Calculated properties

compound; space group; theory; result
Tb2Te2S; R-3m; HSE06+D3; "density ρ 7.04 g/cm^3; formation energy ΔEcp relative to the most competing phases 188 meV per atom"
CsTaWO6; Imma; r2SCAN; "density ρ 7.03 g/cm^3; atomization energy per atom 6.46 eV/atom"
Zr6Mo12O47Se; Cm; r2SCAN+rVV10; "density ρ 4.07 g/cm^3; formation energy ΔEcp relative to the most competing phases 47 meV per atom; atomization energy per atom 6.20 eV/atom"
Ti8C4H; R-3m; r2SCAN; "density ρ 4.47 g/cm^3; atomization energy per atom 6.16 eV/atom; D(EF) 0.38 per eV per atom"
Rb4AsCl3; P21; r2SCAN+rVV10; "density ρ 3.13 g/cm^3; formation energy ΔEcp relative to the most competing phases 29 meV per atom; atomization energy per atom 3.12 eV/atom"
Pd5Tl3; Pmma; r2SCAN; "density ρ 12.86 g/cm^3; atomization energy per atom 3.59 eV/atom; D(EF) 0.329 per eV per atom"
NaPb; P4/mmm; r2SCAN; "density ρ 6.86 g/cm^3; formation energy ΔEcp relative to the most competing phases 51 meV per atom; atomization energy per atom 2.17 eV/atom; D(EF) 0.43 per eV per atom"
In17N12; R3m; r2SCAN+rVV10; "density ρ 6.94 g/cm^3; formation energy ΔEcp relative to the most competing phases 25 meV per atom; atomization energy per atom 3.64 eV/atom; D(EF) 0.09 per eV per atom"
Ba2CaB2N4; Cmmm; r2SCAN+rVV10; "density ρ 4.24 g/cm^3; formation energy ΔEcp relative to the most competing phases 10 meV per atom; atomization energy per atom 5.58 eV/atom"
Na3Ti8N12; P-3m1; r2SCAN; "density ρ 4.03 g/cm^3; formation energy ΔEcp relative to the most competing phases 79 meV per atom; atomization energy per atom 5.71 eV/atom; D(EF) 0.26 per eV per atom"
ZnHfTa2O8; C2/c; r2SCAN; "density ρ 8.79 g/cm^3; formation energy ΔEcp relative to the most competing phases -4 meV per atom; atomization energy per atom 6.92 eV/atom"
Sr2ThAs2Se; P-3m1; r2SCAN; "density ρ 5.86 g/cm^3; formation energy ΔEcp relative to the most competing phases 3 meV per atom; atomization energy per atom 4.83 eV/atom"
RuOs3P8; P2/m; r2SCAN; "density ρ 8.64 g/cm^3; formation energy ΔEcp relative to the most competing phases -1 meV per atom; atomization energy per atom 5.44 eV/atom"
KBiSe2; C2/c; r2SCAN+rVV10; "density ρ 5.63 g/cm^3; formation energy ΔEcp relative to the most competing phases 37 meV per atom; atomization energy per atom 3.11 eV/atom"
CaHf2N3; Immm; r2SCAN; "density ρ 8.65 g/cm^3; formation energy ΔEcp relative to the most competing phases 197 meV per atom; atomization energy per atom 6.53 eV/atom; D(EF) 0.32 per eV per atom"
HgW2S4; P-3m1; r2SCAN; "density ρ 8.16 g/cm^3; formation energy ΔEcp relative to the most competing phases 14 meV per atom; atomization energy per atom 4.79 eV/atom"
HfTiSi3Se; Cmcm; r2SCAN; "density ρ 6.45 g/cm^3; formation energy ΔEcp relative to the most competing phases 5 meV per atom; atomization energy per atom 5.41 eV/atom; D(EF) 0.18 per eV per atom"
CaNi2Ga; Pmma; r2SCAN; "density ρ 5.71 g/cm^3; formation energy ΔEcp relative to the most competing phases 31 meV per atom; atomization energy per atom 3.91 eV/atom; D(EF) 0.66 per eV per atom"
EuHg7Zn8Se8S8; R3m; HSEsol; "density ρ 6.39 g/cm^3; formation energy ΔEcp relative to the most competing phases 99 meV per atom"
Pd7Te2; R-3; LDA; "density ρ 11.60 g/cm^3; formation energy ΔEcp relative to the most competing phases 12 meV per atom; D(EF) 0.42 per eV per atom"
Ca2HgN; Cmcm; r2SCAN+rVV10; "density ρ 5.84 g/cm^3; atomization energy per atom 3.35 eV/atom; D(EF) 0.413 per eV per atom"
CsCu2PaSe4; C2/m; r2SCAN; "density ρ 5.83 g/cm^3; formation energy ΔEcp relative to the most competing phases -69 meV per atom; atomization energy per atom 4.30 eV/atom"
GeB4O7; P2/c; r2SCAN; "density ρ 2.56 g/cm^3; atomization energy per atom 6.33 eV/atom"
K5TeSe2; I4/m; r2SCAN; "density ρ 3.00 g/cm^3; formation energy ΔEcp relative to the most competing phases 20 meV per atom; atomization energy per atom 2.66 eV/atom"
TlAsO4 (thallium(III) arsenate); Cmcm; r2SCAN+rVV10; "density ρ 6.95 g/cm^3; formation energy ΔEcp relative to the most competing phases 25 meV per atom; atomization energy per atom 3.97 eV/atom"
SrIr4Al2Si2; P4/mmm; r2SCAN; "density ρ 11.33 g/cm^3; formation energy ΔEcp relative to the most competing phases 37 meV per atom; atomization energy per atom 6.16 eV/atom; D(EF) 0.18 per eV per atom"
AgMg2AlS4; I-4; r2SCAN; "density ρ 2.95 g/cm^3; formation energy ΔEcp relative to the most competing phases 24 meV per atom; atomization energy per atom 3.98 eV/atom"
Na3BiTe3; P213; r2SCAN+rVV10; "density ρ 5.16 g/cm^3; formation energy ΔEcp relative to the most competing phases 44 meV per atom; atomization energy per atom 2.72 eV/atom"
AlTaN2; P63/mmc; r2SCAN; "density ρ 10.42 g/cm^3; formation energy ΔEcp relative to the most competing phases 112 meV per atom; atomization energy per atom 6.65 eV/atom"
AgMnTeO6; C2; r2SCAN+U; "density ρ 6.00 g/cm^3; formation energy ΔEcp relative to the most competing phases -11 meV per atom"
Rb2YHfO3N; Cmce; r2SCAN+rVV10; "density ρ 6.46 g/cm^3; formation energy ΔEcp relative to the most competing phases 53 meV per atom; atomization energy per atom 5.80 eV/atom"
KBa4Sr3Bi3Te3; P21/m; r2SCAN+rVV10; "density ρ 5.22 g/cm^3; formation energy ΔEcp relative to the most competing phases 81 meV per atom; atomization energy per atom 3.64 eV/atom"